Simulation summary

CHOH/Ir(111) was studied in rev-vdW-DF2, where its q$_{Bader}$(ads) equals 0.13 e, its change in work function due to adsorption of one adsorbate per 1.03 nm² equals -0.38 eV and its highest harmonic vibrational frequency of the adsorbate equals 3258 1/cm.

Within rev-vdW-DF2, atomic hydrogen adsorbed on ruthenium (0001) with oxygen preadsorbed at 3.9 atoms/nm² (surface cell area 1.02 nm²) is found to have a q$_{Bader}$(ads) of -0.21 e, an adsorbate-induced work function change of 0.03 eV and a highest harmonic vibrational frequency of the adsorbate of 1125 1/cm.